DFT results

| formula | space group | case | method | remark | result |
|---|---|---|---|---|---|
| Cd2HgTe3 | Imm2 | (010) surface, 20.7 Å film | HSE06 | - | γ_surf 0.23 J/m^2 |
| MnSn4Te5 | I4 | (110) surface, 13.8 Å film | r2SCAN | not the ground state | largest single-site spin moment (m_max) 4.545 μ_B |
| Pt12Si3Ge | Cm | - | MS-PBEl | - | DOS near E_F (about ±0.4 eV) 0.352 states/eV per atom |
| Ti2AlKO6 (010) | C2/c, #15 | d_slab = 11.4 Å | HSE06 | - | average nearest-neighbor distance 1.878 Å; slab thickness d between the centres of the outermost atoms 9.690 Å; minimum atomic pair distance r_min 1.757 Å |